AuAlSn2O6 (space group Pmm2) (at 5 GPa) was studied in r2SCAN meta-GGA (remark: doubtful), where its density of states within about 0.2 eV of the Fermi level equals 0.129 states/eV per atom.